{"compound": "interstitial O near the interface of SiO2 on 4H-SiC(11-20)", "system": "1.0 Å into the amorphous SiO2 from interface 2, bonded to 2 Si at charge +2, bonded to 2 Si at charge -2", "method": "hybrid DFT (HSE06)", "remark": "one site in one model; its rebonding leaves an atom further out short of a bond; this method missed its lab check", "effective correlation energy U (charge -1) [eV]": -1.36}